Calculated properties

low quartz (O2Si), V(O)-Hf(Si) complex, total spin moment of 0 μB in the +2 charge state and 1 μB in the +1 charge state, with a metastable structure in the +1 charge state / DD-r2SCAN (remark: it has rearranged away from the named sites; one charge is never the lowest (negative U); an unsure charge correction) / mass-weighted displacement ΔQ between the charge states (+2/+1): 24.18 amu^½ Å / largest displacement of an atom between the charge states (+2/+1): 1.72 Å
Si, Ta(i), total magnetic moment 3 μB for q = +2 and 2 μB for q = +1 / HISS (remark: the spin is unsure) / mass-weighted displacement ΔQ between the charge states (+2/+1): 0.93 amu^½ Å / largest displacement of an atom between the charge states (+2/+1): 0.05 Å